Formula	Symmetry	Case	Functional	Remark	Result	lab value
CuIn$_{3}$P$_{2}$Te$_{2}$	P$\bar{4}$m2	-	r²SCAN	-	volume 27.9 Å³ per atom	-
KMo$_{2}$Cl$_{3}$F$_{4}$	C2	-	r²SCAN	-	volume 19.9 Å³ per atom	-
La$_{2}$CrO$_{4}$	I4/mmm	-	r2SCAN+U	-	largest atomic moment 2.94 μB; magnetisation 0.00 T; lead of parallel spins over the best other order -92 meV per magnetic atom	-
ZrFeSi	Pnma	transition: Curie	PBE force theorem, mean field	-	mean-field Curie temperature by the force theorem 742 K	-
CaMg2As2	P-3m1	-	HSE	-	calculated band gap 1.91 eV	-
NaOH	I4/mmm	-	r2SCAN+rVV10	-	net moment 0.00 μB per atom	-
InNbO4	Pnc2	-	r2SCAN+U	-	net moment 0.00 μB per atom	-
Th3P4-type La$_{3}$S$_{4}$	-	spin-paired calculation	GGA-PBE	-	density 5.41 g/cm³; cohesive energy 5.74 eV/atom; states at Fermi level 0.98 per eV per atom	La3S4 (I-43d): density = 5.34 g/cm³ (pycnometry), cohesive energy = 971.2 kcal/mol
NaGeCl$_{3}$	Pnma	-	G0W0@r2SCAN, before the exciton	-	calculated band gap by G0W0, before the exciton 6.08 eV	-
Mn$_{4}$NBr$_{5}$	C2/m	-	r2SCAN+U+rVV10	-	density 4.80 g/cm³; energy above competing phases 83 meV/atom	-
LaNbO$_{4}$	I4$_{1}$/amd	-	GGA-PBE	-	net moment 0.00 μB per atom	-
Cs$_{3}$PO$_{4}$	P2$_{1}$/m	-	G0W0@r2SCAN, before the exciton	-	calculated band gap by G0W0, before the exciton 6.55 eV	-
Li$_{4}$Ag$_{2}$Ga	Pmma	-	r2SCAN+rVV10	-	net moment 0.00 μB per atom	-
RbKV2H6	P-6m2	transition: Néel	r2SCAN linear response, mean field	-	mean-field Néel temperature by linear response 1512 K	-
La2EuS2F4	I4/mmm	-	r²SCAN	the magnetic order is undecided	largest atomic moment 6.66 μB; magnetisation 0.49 T; size of the spin polarisation at Fermi level 90 %; lead of parallel spins over the best other order 0.0 meV per magnetic atom	-
ScMgGe	Pnma	-	r²SCAN	-	largest atomic moment 0.21 μB; magnetisation 0.09 T; size of the spin polarisation at Fermi level 11 %; lead of parallel spins over the best other order 6 meV per magnetic atom	-
monazite-type CaSeO4	P21/c	-	G0W0@r2SCAN	-	calculated excess of the least direct gap over the band gap by G0W0, before the exciton 0.00 eV	-
Heusler Pd2HfAl	Fm-3m	-	GGA-PBE	-	energy of formation -0.81 eV per atom	-
PbHgF$_{6}$	R$\bar{3}$	-	r2SCAN+rVV10	-	density 7.09 g/cm³; cohesive energy 3.07 eV/atom	-
Fe2CoGa	F-43m	-	GGA-PBE	-	energy of formation -0.14 eV per atom	-
TlAl$_{3}$Te$_{5}$	P2$_{1}$	-	r2SCAN+rVV10	-	volume 33.3 Å³ per atom	-
AuNbI$_{6}$	C2/c	-	r2SCAN+rVV10	-	net moment 0.00 μB per atom	-
Fe$_{2}$TcO$_{3}$Cl$_{4}$	Immm	-	r2SCAN+U+rVV10	-	energy of formation -1.32 eV per atom	-
Lu$_{2}$Mg$_{2}$Ni$_{12}$As$_{3}$	R$\bar{3}$m	-	r²SCAN	-	energy of formation -0.31 eV per atom	-